Simulation summary

| Formula | Symmetry | System | Method | Remark | Result | measured |
|---|---|---|---|---|---|---|
| α-Fe2O3 | R-3c | - | r²SCAN | - | net moment 0.0 μB/atom | saturation moment per atom = 0.002 μB (α (hematite), in a saturating field, along perpendicular to [111], weak ferromagnetic moment of canted antiferromagnet) |
| Hf9N10Rb | P-6m2 | - | r²SCAN | - | bulk modulus 216 GPa | - |
| BaO7Sn2Sr2 | P42/mnm | carriers: electrons | HSE06 with spin-orbit coupling where it matters, at 300 K | - | density-of-states mass of the electrons in HSE06 0.38 mₑ | - |
| GaLiN4Si2 | I-4 | - | HSE | - | calculated band gap 4.6 eV | - |
| Fe2Mn8V9 | I4/mmm | - | r²SCAN | - | shear modulus 91 GPa; Young's modulus 209 GPa | - |
| Sr3Ir2O7 | P2/c | - | r²SCAN | - | energy of formation -2.0 eV/atom | - |
| NTc3 | P6322 | - | r²SCAN | - | energy of formation 0.0 eV/atom | - |
| Er2RhSi3 | C2221 | (021) surface | r2SCAN+rVV10 | - | surface energy 1.6 J/m2 | - |
| nickel monoboride (NiB) | I41/amd | (112) slab, slab: large | r²SCAN | - | adsorption energy of H by r2SCAN -0.31 eV; adsorption energy of N by r2SCAN -0.74 eV; adsorption energy of H less that of N by r2SCAN 0.42 eV | - |
| alpha-Si3N4 | P31c | (21-31) surface | r²SCAN | may be polar | surface energy 3.0 J/m2 | Si3N4 (phase not stated): mean surface energy = 1.8 J/m² (clean powder) |
| AlCuPt2 | P4/mmm | (103) slab | r²SCAN | - | work function 5.0 eV | - |
| Pb2Ru2O7 | Fd-3m | - | r²SCAN | - | net moment 0.0 μB/atom | - |